DFT (r2SCAN) run on P on the Mo site at the (114)[1-10] symmetric tilt grain boundary in C11b MoSi2, replacing Mo at the most open boundary site, coverage of one solute atom per 0.81 nm² (remark: not checked against measurements; the solute relaxes over 1 Å off that site) finished: E_seg relative to a substitutional site in bulk MoSi2 (negative if bound) = -2.82 eV